## AlAu5Pd6 (Immm, No. 71)
r2SCAN results
lattice parameter along the a axis: 4.330 Å
b-axis length: 6.893 Å
cell length c: 12.80 Å
ρ: 14.35 g cm⁻³
avg. NN distance r_NN: 2.660 Å
shortest interatomic contact: 2.571 Å